1. cubic Co (cobalt) in Fm-3m, solute element In at the (111)-oriented free surface, unreconstructed stepped (332) slab, type-B close-packed step edge with a triangular microfacet, terraces 11.3 Å across, terrace-adsorbed In in the fcc hollow position, 7.3 Å of step per adatom: DFT-PBEsol Δz above the unrelaxed top layer of the terrace 2.18 Å, minimum In-Co distance 2.64 Å